With DFT (r2SCAN), we obtain for tetragonal Li₈GdCu (P4/mmm, no. 123) a density of 2.22 g/cm³, an energy above competing phases of 52 meV/atom, a cohesive energy of 2.04 eV/atom and a states at Fermi level of 0.48 per eV per atom.

Calculations on ErCl3 (R-3c) with DFT (r2SCAN) yield a density of 4.12 g/cm³ and an energy above competing phases of 20 meV/atom. Measurements on ErCl3 (C2/m) find a density of 3.77 g/cm³.

Calculations on trigonal Sb (P3̄m1, no. 164) with r²SCAN+rVV10 yield a density of 5.90 g/cm³, a cohesive energy of 2.74 eV/atom and a states at Fermi level of 0.173 per eV per atom. Experiment gives Sb (R-3m) a density of 6.62 g/cm³ (as-cast) and a cohesive energy of 264 kJ/mol (0 K).

With DFT (PBE), we obtain for hexagonal TiWP (P6̄2m, no. 189) a density of 10.06 g/cm³, an energy above competing phases of 36 meV/atom, a cohesive energy of 6.49 eV/atom and a states at Fermi level of 0.37 per eV per atom.

Calculations on cubic Ca₂HgPb (Fm3̄m, no. 225) with DFT (r2SCAN) yield a density of 7.11 g/cm³, an energy above competing phases of -75 meV/atom and a cohesive energy of 2.57 eV/atom.

With r²SCAN+rVV10, we obtain for monoclinic Li₃PaSe₄ (P2/c, no. 13) a density of 5.41 g/cm³, an energy above competing phases of -53 meV/atom and a cohesive energy of 4.32 eV/atom.

Calculations on orthorhombic Rb₃GdO₃ (Cmcm, no. 63) with DFT (r2SCAN) yield a density of 4.49 g/cm³, an energy above competing phases of 18 meV/atom and a cohesive energy of 4.18 eV/atom.

Calculations on cubic VN with DFT (r2SCAN) yield a density of 6.05 g/cm³, a cohesive energy of 5.95 eV/atom and a states at Fermi level of 0.80 per eV per atom. Measurements on VN (Fm-3m) find a density of 6.11 g/cm³ (cubic) and a cohesive energy of 293 kcal/mol.

Calculations on orthorhombic TlMnCrSe₃ (Cmcm, no. 63) with DFT (r2SCAN) yield a density of 6.45 g/cm³, an energy above competing phases of 55 meV/atom, a cohesive energy of 3.47 eV/atom and a states at Fermi level of 0.24 per eV per atom.

With DFT (r2SCAN), we obtain for hexagonal UPdSb (P6₃/mmc, no. 194) a density of 10.89 g/cm³ and a cohesive energy of 4.77 eV/atom.

Calculations on orthorhombic Y₃Rh₈B₈ (C222, no. 21) with DFT (PBE) yield a density of 6.88 g/cm³, an energy above competing phases of 128 meV/atom, a cohesive energy of 6.25 eV/atom and a states at Fermi level of 0.34 per eV per atom.

Calculations on orthorhombic SrZrSe₃ (Pnma, no. 62) with DFT (PBE) yield a density of 5.23 g/cm³, an energy above competing phases of 28 meV/atom and a cohesive energy of 4.75 eV/atom.